Calculated properties

[transition-state theory on RPBE with r²SCAN+rVV10's prefactor] Sb adatom on Ag(100) (remark: the same calculation in r2SCAN+rVV10 missed its lab check on barriers; the prefactor is assumed, and may be tenfold off): rate per path of exchange with a surface atom (25 °C) = 1000 s⁻¹, rate per path of exchange with a surface atom (100 °C) = 79000 s⁻¹, rate per path of exchange with a surface atom (250 °C) = 1.1e+07 s⁻¹, rate per path of exchange with a surface atom (400 °C) = 1.7e+08 s⁻¹
[transition-state theory with Eckart tunneling on ωB97M-V//ωB97X-D3(BJ)] gas-phase metathesis of SiH(CH₃)₃ with SiH₃N(CH₃)₂ yielding SiH(CH₃)₂(N(CH₃)₂) and SiH₃CH₃ (remark: not checked against measurements): log10 of the rate constant in cm³ molecule⁻¹ s⁻¹ (100 °C, high-pressure limit) = -42.8, log10 of the rate constant in cm³ molecule⁻¹ s⁻¹ (200 °C, high-pressure limit) = -37.2, log10 of the rate constant in cm³ molecule⁻¹ s⁻¹ (300 °C, high-pressure limit) = -33.6, log10 of the rate constant in cm³ molecule⁻¹ s⁻¹ (400 °C, high-pressure limit) = -31.0
[HSE06] beta-Si₃N₄ (P6₃/m), Ag incorporated on the Si sublattice (Ag_Si), charge 0, spin 3/2, about Cs symmetry, nucleus: Si with 4 N at 1.72 to 1.73 Å, 1.73 Å from the atom with the most spin, the lower in axial coupling's size of 2 such (remark: the isotropic part lacks core polarization): principal ²⁹Si hyperfine value (smallest in size) = 6.64 MHz, principal ²⁹Si hyperfine value (middle in size) = 7.65 MHz, principal ²⁹Si hyperfine value (largest in size) = 8.20 MHz
[HSE06 on r²SCAN geometries] amorphous oxide of In and Ga in the atomic ratio 1:2, Ga atom (bonded to 4 O at 1.81 to 1.89 Å), sample 6, generated by quenching, no defect introduced (remark: such values missed their lab check; a learned potential made the glass): quadrupole coupling C_Q of ⁷¹Ga = 21.0 MHz